First-principles data

initially bare α-Al2O3(1-102), after replacing 8.2 O per nm² by S, 1.22 nm² cell | r²SCAN+rVV10 (remark: a rebuilt layer, which a real surface needn't reach) | mean net Bader charge before modification, lifted surface Al atoms bonded to 3 added S atoms 2.58 e | post-modification mean Bader charge, lifted surface Al bonded to 3 added S 2.41 e | initial mean length of the Al–O back bonds that survive modification, for surface Al that ends up lifted and bonded to 3 added S 1.772 Å | ⟨d(Al–O)⟩ after modification (unbroken back bonds, lifted surface Al bound to 3 added S) 1.881 Å
4H-SiC(0001), with one H on each top Si atom, after adsorbing 3.1 HCl per nm², 0.98 nm² cell | r²SCAN+rVV10 (remark: a rebuilt layer, which a real surface needn't reach; on the hexagonally stacked one of this polytype's two terraces) | mean net Bader charge before modification, lifted surface C atoms bonded to 2 added H atoms -2.89 e | post-modification mean Bader charge, lifted surface C bonded to 2 added H -0.75 e | initial mean length of the C–Si back bonds that survive modification, for surface C that ends up lifted and bonded to 2 added H 1.879 Å | ⟨d(C–Si)⟩ after modification (unbroken back bonds, lifted surface C bound to 2 added H) 1.871 Å